[r2SCAN] lanthanum tin phosphide (La5Sn3P) [P6_3/mcm]: reflectance at 450 nm = 42 %, reflectance at 550 nm = 47 %, reflectance at 633 nm = 45 %, reflectance at 650 nm = 44 %